First-principles data

[r²SCAN] Ti6PdSn2 (space group P-62m, no. 189): mean atomic volume = 18 A^3/atom
[vdW-DF-cx] Al5N3O3 (space group Pmm2, no. 25): mean atomic volume = 11 A^3/atom
[r²SCAN] Ba3SeTe2 (space group P-3m1, no. 164): theoretical bandgap = 2.0 eV
[PBEsol+DMFT] Re2CoZn (space group P4mm, no. 99): highest long-lived on-site d-electron moment in the paramagnetic (PM) phase = 0.630 μ_B, max. d-shell μ_inst = 1.522 μ_B, effective mass enhancement = 1.839